r2SCAN+rVV10 run on octafluorocyclobutane adsorbed on Si(100)-(2×1), with one Cl on each dimer atom, coverage 0.85 per nm², intact finished: minimum nonbonded F(ads)···Cl(surf) distance = 3.26 Å